Computed values

When the spinel MgTe<sub>4</sub>Y<sub>2</sub> (100) surface is calculated with DFT-r2SCAN, the surface energy is 0.5 J/m².